Computed values

When Ga3SbAs2 [#5] is calculated with r2SCAN+rVV10, the volume per atom is 24.4 A^3/atom.